DFT results

compound	symmetry	case	theory	result
tetragonal LaOs₂Si₂	I4/mmm	(001) surface	r2SCAN	surface energy 1.41 J/m²
Ge:As (60 nm, [As] = 1×10²⁰ cm⁻³) on Ge:Ga ([Ga] = 1×10¹⁶ cm⁻³) after a 800 °C/0.03 s anneal	-	-	r2SCAN solubilities by mass action, with pair-diffusion equations	active dopant at the surface 3.19 10¹⁹ cm⁻³
orthorhombic CdCl₄Li₂	Cmmm	-	r2SCAN	volume 20.8 Å³ per atom
rhombohedral CsErS₂	R-3m	-	r2SCAN+rVV10	density 5.42 g/cm³; energy above competing phases -85 meV/atom
Mo3Ge4Si2	Pnma	-	r2SCAN	formation energy -0.25 eV per atom
orthorhombic B₂CoIr₂Lu	Cmmm	-	r2SCAN	formation energy -0.67 eV per atom
monoclinic Cu₈Rb₃S₆	C2/m	-	r2SCAN	net magnetic moment 0.00 μB per atom
wurtzite AlN	P63mc	(10-10) surface	r2SCAN+rVV10	surface energy 2.62 J/m²